We ran r²SCAN+rVV10 on the band of the N-H stretch of weakly hydrogen-bonded NH bonded to two Si (one mode per cell) at the reacting site after the step N-H* + HfCl4 → N-HfCl3* + HCl on β-Si3N4(0001) with 6.0 NH2 and 6.0 NH per nm² (1.5 nm² cell) (remark: the product may have lower forms) and found that its ⟨d⟩ of the stretching bonds is 1.014 Å, its axial component of the bond's Cartesian interatomic force constant is 40.6 eV/Å² and its H-bond length d(H···N) is 2.38 Å.
When the band of the Si-H stretch of SiH bonded to three Si (2 modes per cell) beside the reacting site before the step SiH2Cl2(g) → SiHCl2* + H* (at two neighbouring top atoms (bare Si and bare Si)) on Si(111) covered with hydrogen except at the reacting site (A$_{cell}$ = 1.2 nm²) is calculated with rev-vdW-DF2, the ⟨d⟩ of the stretching bonds is 1.508 Å.
We ran DFT-PBEsol on the band of the Si-O stretch of O bonded to Ga and Si (mixed with the Ga-O stretch of O bonded to Ga and Si; one mode per cell) at the reacting site after the step O-H* + SiMe3(NMe2) → O-SiMe3* + HNMe2 on a-InGaZnO$_{4}$ with 6.9 surface OH sites per nm² (A$_{cell}$ = 1.2 nm²) (remark: one small patch, and a learned potential made the glass; the product may have lower forms) and found that its ⟨d⟩ of the stretching bonds is 1.646 Å.
When the band of the O-C stretch of CH2 bonded to C and O (the highest in wavenumber of 3 such; one mode per cell) at the reacting site after the step O-H* + Hf(OEt)4 → O-Hf(OEt)3* + EtOH on (101)-oriented alpha-cristobalite SiO$_{2}$ with 4.9 Q3 Si-OH surface sites per nm² (A$_{cell}$ = 1.6 nm²) is calculated with rev-vdW-DF2 (remark: the product may have lower forms), the ⟨d⟩ of the stretching bonds is 1.415 Å.
We ran DFT-PBEsol on the band of the La-O stretch of O bonded to Hf and two La (mixed with the Hf-Cl stretch of Cl bonded to Hf; one mode per cell) at the reacting site after the step HfCl4 → HfCl3* + Cl* on bare hexagonal La2O3(0001) (1.2 nm² cell) (remark: other bonds also changed, which the equation doesn't show; the product may have lower forms) and found that its ⟨d⟩ of the stretching bonds is 2.532 Å.
We ran rev-vdW-DF2 on the band of the Ge-B stretch of BH2 bonded to two Ge (mixed with the skeletal bend at GeH bonded to B and two Ge; the higher in wavenumber of 2 such; one mode per cell) at the reacting site after the step BH3(g) → BH2* + H* (at the two atoms of one dimer (bare Ge and bare Ge)) on clean Ge(001)-(2×1) surface (A$_{cell}$ = 2.6 nm²) (remark: other bonds also changed, which the equation doesn't show; the product may have lower forms) and found that its ⟨d⟩ of the stretching bonds is 2.014 Å.
When the band of the Si-H stretch of SiH bonded to three Mo (one mode per cell) at the reacting site before the step Cl* + SiH3* → SiH3Cl (earlier: SiH3Cl dissociates at its bond to Cl) on clean Mo(110) surface (A$_{cell}$ = 1.1 nm²) is calculated with rev-vdW-DF2, the ⟨d⟩ of the stretching bonds is 1.496 Å.
When the band of the antisymmetric Si-Cl stretch of Cl bonded to Si (2 modes per cell) at the reacting site after the step O-H* + Si2Cl6 → O-Si(SiCl3)Cl2* + HCl (SiCl3 = trichlorosilyl) on hydroxylated monoclinic HfO$_{2}$(-111) with terminal and bridging OH densities of 2.3 and 2.3 nm⁻² respectively (A$_{cell}$ = 1.3 nm²) is calculated with r²SCAN+rVV10 (remark: the product may have lower forms), the ⟨d⟩ of the stretching bonds is 2.051 Å and the axial component of the bond's Cartesian interatomic force constant is 14.5 eV/Å².